Simulation summary

crystal  symmetry  theory  width of the hyperbolic frequency range [eV]  ⟨ε2^inter⟩ (800–2500 nm)
Sc₄InC₂Sb  #187  r2SCAN  0.31  24
BaCu₃Te₃  #176  r2SCAN+rVV10  0.00  7.0
TaIr4Al5  P4/mmm  r2SCAN  0.00  31
Cu₃Zn₂Ga  #65  r2SCAN  0.00  9.7
ordered SrGa₀.₅Al₁.₅  #25  r2SCAN  0.00  17
Mg₃IrAg  #63  r2SCAN  0.00  42
ZrTiCSb  #164  r2SCAN  0.00  35
In₈Sb  #139  r2SCAN  0.00  71